Computed values

orthorhombic Ru3Rh (No. 63), (001) face, 6.5-Å-thick slab | PET-OMAD-S (machine-learned potential) | surface energy: 2.68 J/m2
2H-AgInO2 | PBEsol (remark: doubtful: the gap is so narrow that the bands may be inverted) | mean electron mass: 0.30 m_e